Compound & Space group & Theory & Calculated energy gap between occupied and unoccupied states [eV] \\
\hline
Al$_6$As$_3$In$_2$Sb$_5$ & R3m, no. 160 & optB88-vdW & 0.000 \\